First-principles data

When a (110) film of MoNi2Zn (about 7 Å thick, with W for the outermost Mo) is calculated with vdW-DF-cx, the average DOS within approximately ±0.2 eV of the Fermi level is 0.689 states/eV per atom.
When the (110) surface of Ca4ZnAl (P4/mmm) (5.2 Å film) is calculated with PBEsol (remark: doubtful), the average DOS within approximately ±0.2 eV of the Fermi level is 0.921 states/eV per atom.
When the (110) surface of Ti3Al7 (C2/m) (7.5 Å slab) is calculated with SCAN+rVV10, the average DOS within approximately ±0.2 eV of the Fermi level is 0.466 states/eV per atom.
When the (100) surface of LaIrAuAl5 (Imm2) (10.3 Å slab) is calculated with r²SCAN, the average DOS within approximately ±0.2 eV of the Fermi level is 0.428 states/eV per atom.
When a (0001) film of MgAg3In3 (about 11 Å thick (on the ordered crystal's own axes)) is calculated with TM (remark: doubtful), the average DOS within approximately ±0.2 eV of the Fermi level is 0.370 states/eV per atom.
We ran PBEsol on the (010) surface of dinickel silicide (Ni2Si) (Pmmn) (3.8 Å slab) and found that its average DOS within approximately ±0.2 eV of the Fermi level is 1.045 states/eV per atom.
When V2ZnN (P63/mmc) is calculated with AM05, the average DOS within approximately ±0.2 eV of the Fermi level is 0.681 states/eV per atom.
We ran r²SCAN on the (11-20) surface of Sc4InC2S (P-6m2) (6.7 Å slab) and found that its average DOS within approximately ±0.2 eV of the Fermi level is 0.261 states/eV per atom.
When the (101) surface of ZrW4Mo5 (P4/mmm) (6.2 Å slab) is calculated with HISS (remark: doubtful), the average DOS within approximately ±0.2 eV of the Fermi level is 0.537 states/eV per atom.
We ran r²SCAN+SOC on the (0001) surface of Pd2SnSe3 (P-3m1) (5.0 Å film) and found that its average DOS within approximately ±0.2 eV of the Fermi level is 0.607 states/eV per atom.
We ran PBEsol+SOC on the (11-20) surface of SrCaPtAl (R3m) (12.9 Å slab) and found that its average DOS within approximately ±0.2 eV of the Fermi level is 0.780 states/eV per atom.
We ran HSE12s on the (101) surface of V5Cr4Zn (P4/mmm) (5.7 Å film) and found that its average DOS within approximately ±0.2 eV of the Fermi level is 0.598 states/eV per atom.
When the (100) surface of Ca3Pd2Au7 (C2/m) (13.5 Å slab) is calculated with MS0, the average DOS within approximately ±0.2 eV of the Fermi level is 0.384 states/eV per atom.
We ran HSE06 on a slab model of the (001) surface of Au2Ag8Zn (about 12 Å thick, orientation given in the ordered crystal's axes, with copper in place of the outermost silver) and found that its average DOS within approximately ±0.2 eV of the Fermi level is 0.228 states/eV per atom.
We ran TM on the (010) surface of Sc3SiSe2 (C2/c) (11.4 Å slab) and found that its average DOS within approximately ±0.2 eV of the Fermi level is 0.587 states/eV per atom.
When the (110) surface of LaPtGeSi (P21/m) (9.0 Å slab) is calculated with r²SCAN+D3(BJ)-ATM+SOC, the average DOS within approximately ±0.2 eV of the Fermi level is 0.499 states/eV per atom.